Simulation summary

Within DFT-r2SCAN, the O vacancy in IGZO (ZnInGaO4) in #160 (ordered arrangement assumed, charge q = +2, O-site local environment: 3 × Ga, 1 × Zn) (remark: a lower structure may have been missed; this charge state may not be the stable one) is found to have a distance from the vacant site to Ga (the 3 nearest Ga) of 2.21 Å, a distance from the vacant site to O (the 3 nearest O) of 2.56 Å, a distance from the vacant site to Zn (the nearest Zn) of 2.56 Å and a distance from the vacant site to O (the 4th to 6th nearest O) of 2.60 Å. Within DFT-PBEsol, a vacancy on P's site in zinc-blende GaP in F-43m (charge +1) (remark: a lower structure may have been missed; this charge state may not be the stable one) is found to have a distance from the vacant site to Ga (the 2 nearest Ga) of 2.06 Å and a distance from the vacant site to Ga (the 3rd to 4th nearest Ga) of 2.63 Å. The O vacancy in beta-gallia in #12 (four-coordinate oxygen site, q = 0) was studied in DFT-HSE06 (remark: a lower structure may have been missed; this charge state may not be the stable one), where its distance from the vacant site to Ga (the nearest Ga) equals 1.55 Å, its distance from the vacant site to Ga (the 2nd nearest Ga) equals 1.99 Å and its distance from the vacant site to Ga (the 3rd to 4th nearest Ga) equals 2.16 Å.